Computed values

Formula  System  Theory  Remark  Enthalpy relative to the separated reactants at 298 K [kJ mol⁻¹]
pre-reaction complex of the gas-phase protolysis TaBr5 + CH3OH → Ta(CH3O)Br4 + HBr  singlet  r²SCAN-D4//ωB97X-D3(BJ)  not checked against measurements  -79.3